First-principles data

* a free-standing (010) film of 6 cation layers cut from antipolar orthorhombic (Pbca) HfO2, indexed on a 10.0 × 5.2 × 5.0 Å cell, with 2 × (O replaced by NH) on each face per 50 Å² cell: r²SCAN+rVV10 (remark: not checked against measurements) effective coordination number in cation layer 1 (counted from the surface, mean of both faces) 5.5, effective coordination number in cation layer 2 (counted from the surface, mean of both faces) 6.7, effective coordination number in cation layer 3 (counted from the surface, mean of both faces) 6.8